DFT results

alpha-Al2O3 (R-3c), lanthanum–copper complex (La_Al–Cu_i), charge state 0, total spin 1/2, approximate point group C1 by DD-PBE0 on HSE06 geometries (remark: this charge is never the stable one) => summed spin population Σρ(Al) 0.23 electrons, summed spin population Σρ(Cu) 0.28 electrons, summed spin population Σρ(La) 0.08 electrons, summed spin population Σρ(O) 0.41 electrons
wurtzite AlN, titanium–zirconium complex (Ti_Al–Zr_Al), defect charge 0, total spin 1, approximate point group Cs by DD-PBE0 on HSE06 geometries (remark: the ground state is unsure) => summed spin population Σρ(Al) 0.19 electrons, summed spin population Σρ(N) 0.32 electrons, summed spin population Σρ(Ti) 1.09 electrons, summed spin population Σρ(Zr) 0.40 electrons
rutile SnO2 (P42/mnm), aluminum–nitrogen complex (Al_Sn–N_O), spin-1/2 center with charge -1 and roughly C_2v symmetry by PBEsol on HSE06 geometries => summed spin population Σρ(Al) -0.01 electrons, summed spin population Σρ(N) 0.87 electrons, summed spin population Σρ(O) 0.15 electrons, summed spin population Σρ(Sn) -0.01 electrons
diamond (C), aluminum–aluminum complex (Al_C–Al_C), +1 charge state, S = 1/2, symmetry close to Cs by PBEsol on HSE06 geometries => summed spin population Σρ(Al) 0.05 electrons, summed spin population Σρ(C) 0.95 electrons
ordered Hf0.5Zr0.5O2 (Pc), aluminum–nitrogen complex (Al_Zr–N_O), polar orthorhombic, layer-by-layer Hf/Zr ordering on (001), defect charge -1, total spin 1/2, O site (nearest neighbors: 1 Hf + 2 Zr, avg. 2.11 Å), defect point group ≈ C1 by HSE06 => summed spin population Σρ(Al) 0.00 electrons, summed spin population Σρ(Hf) 0.00 electrons, summed spin population Σρ(N) 0.87 electrons, summed spin population Σρ(O) 0.14 electrons, summed spin population Σρ(Zr) -0.01 electrons
m-HfO2, aluminum–copper complex (Al_Hf–Cu_i), charge state +3, total spin 1/2, approximate point group C1 by PBEsol on HSE06 geometries => summed spin population Σρ(Al) 0.00 electrons, summed spin population Σρ(Cu) 0.00 electrons, summed spin population Σρ(Hf) -0.02 electrons, summed spin population Σρ(O) 1.02 electrons
3C-SiC, aluminum–aluminum complex (Al_Si–Al_Si), polytype: 3C, charge: -1, electron spin: 1/2, symmetry: ~C2v by DD-PBE0 on HSE06 geometries => summed spin population Σρ(Al) 0.06 electrons, summed spin population Σρ(C) 0.91 electrons, summed spin population Σρ(Si) 0.03 electrons
wurtzite GaN (P63mc), aluminum–lithium complex (Al_Ga–Li_Ga), q = 0, S = 1, approximate C1 symmetry by PBEsol on HSE06 geometries => summed spin population Σρ(Al) 0.00 electrons, summed spin population Σρ(Ga) 0.01 electrons, summed spin population Σρ(Li) 0.04 electrons, summed spin population Σρ(N) 1.96 electrons
beta-Si3N4, aluminum–hafnium complex (Al_Si–Hf_Si), 0 charge state, S = 1/2, symmetry close to Cs by r2SCAN on HSE06 geometries => summed spin population Σρ(Al) 0.00 electrons, summed spin population Σρ(Hf) -0.01 electrons, summed spin population Σρ(N) 1.01 electrons, summed spin population Σρ(Si) 0.00 electrons
Si2N2O (Cmc21), aluminum–boron complex (Al_Si–B_Si), charge state +1, total spin 3/2, approximate point group C1 by HSE06 => summed spin population Σρ(Al) 0.00 electrons, summed spin population Σρ(B) -0.02 electrons, summed spin population Σρ(N) 2.80 electrons, summed spin population Σρ(O) 0.23 electrons, summed spin population Σρ(Si) -0.01 electrons
anatase (TiO2), aluminum–yttrium complex (Al_Ti–Y_Ti), -1 charge state, S = 1/2, symmetry close to Cs by r2SCAN on HSE06 geometries (remark: this charge is never the stable one) => summed spin population Σρ(Al) -0.01 electrons, summed spin population Σρ(O) 1.04 electrons, summed spin population Σρ(Ti) -0.03 electrons, summed spin population Σρ(Y) 0.00 electrons
alpha-quartz SiO2 (P3221), Al on Si's site next to Zr on Si's site, charge 0, spin 1/2, about C1 symmetry by PBEsol on HSE06 geometries (remark: HSE06, which gave the structure, may spread the hole too far) => summed spin population Σρ(Al) -0.01 electrons, summed spin population Σρ(O) 1.01 electrons, summed spin population Σρ(Si) 0.00 electrons, summed spin population Σρ(Zr) 0.00 electrons
periclase (MgO), aluminum–vacancy complex (Al_Mg–V_Mg), charge +1, spin 1, approx. C2v by HSE06 => summed spin population Σρ(Al) 0.00 electrons, summed spin population Σρ(Mg) -0.03 electrons, summed spin population Σρ(O) 2.03 electrons